DFT results

formula, space group, case, method, remark, result
Ag₂MgGeS₄, "Pmn2₁, orthorhombic", -, r2SCAN, -, Ag RMS displacement per axis at 0 K 0.055 Å; Mg RMS displacement per axis at 0 K 0.063 Å; Ge RMS displacement per axis at 0 K 0.043 Å; S RMS displacement per axis at 0 K 0.055 Å
Sn₂SiS₄, "P2₁/c, monoclinic", -, r²SCAN+rVV10 and r²SCAN, -, frequency of the most intense IR-active phonon 494 cm-1; intensity of the strongest IR band 820 km/mol; sum of IR intensities 3694 km/mol; highest longitudinal-optic (LO) polar mode frequency 561 cm-1
FeVO4·H2O, P-1, -, r²SCAN+U, -, "phonon cutoff frequency 3590 cm-1; ω_LO,max at Γ 3590 cm-1; average phonon frequency ⟨ω⟩ 675 cm-1; equivalent Debye temperature for the first phonon frequency moment 1295 K; largest gap in the vibrational density of states (VDOS) 1818 cm-1; phonon zero-point energy E_ZP 125.5 meV/atom"
Cs₃Bi₂, "C2/c, monoclinic", -, r²SCAN+rVV10, -, mean vibrational wavenumber of the Cs sublattice 48 cm-1; mean vibrational wavenumber of the Bi sublattice 53 cm-1
hexagonal Mn₃Ge, "P6₃/mmc, hexagonal", at 300 K, r2SCAN, -, cubic anharmonicity of the forces at classical thermal amplitudes as a percentage of the harmonic term 16; percent of heat-carrying phonon scattering due to four-phonon processes 12; Wigner coherence term as a percentage of total κ_L 6
CuAl3As2Se2, P-4m2, at 600 K, r2SCAN, -, a-axis lattice thermal conductivity of a single 100 nm grain 3.5 W/m-K; b-axis lattice thermal conductivity of a single 100 nm grain 3.5 W/m-K; lattice contribution to the thermal conductivity along c within one grain of size 100 nm 1.2 W/m-K
Nb₂PtSe₂S₄, "C2/m, monoclinic", at 600 K, r²SCAN+rVV10, -, median group velocity of heat-carrying phonons along the direction of highest thermal conductivity 2.5 km s⁻¹; median relaxation time τ of the heat carriers in the direction of maximum thermal conductivity 5.9 ps
CaFe₂Sb₂(PO₄)₆, "R3̄, rhombohedral", -, r²SCAN+U and HSE06, -, electronic part of the relative permittivity (ε_el) 2.92; ionic part of the relative permittivity 5.06; refractive index 1.71; birefringence δ 0.013; optical reflectivity at photon energies below E_g 0.068; electronic polarizability α_e 41.3 Å³ per formula unit
LaOBr (lanthanum oxybromide), "P4/nmm, tetragonal", at 600 K, r2SCAN, -, lattice thermal conductivity κ_L 2.5 W/m-K; κ_lat without phonon-isotope scattering 2.5 W/m-K; lattice thermal conductivity of a polycrystal with 100 nm grains 2.2 W/m-K; lattice thermal diffusivity 1.3 mm²/s; C_V/V 1.84 MJ/(m³ K); C_v-weighted anharmonic phonon linewidth as % of frequency 4.4
α-quartz GeO2, P3121, "Ge 3d core level, reference: germanium, in space group 227", r2SCAN, -, core-level-to-VBM binding energy difference 28.38 eV; core-level shift -0.98 eV; initial-state BE shift -2.37 eV; screening correction to the initial-state core-level shift 1.39 eV
Tl₂MnGeTe₄, "I4̄2m, tetragonal", -, r²SCAN+rVV10, without LO-TO splitting, maximum zone-center phonon frequency (no LO-TO splitting) 227 cm-1
MgZn3Se4, P-43m, -, r2SCAN, -, maximum thickness-shear-mode (TSM) coupling coefficient k² 0.1 %; thin-film piezo coefficient e31f (max.) 0.06 C m⁻²; energy harvesting figure of merit in the optimum orientation 0.1 GPa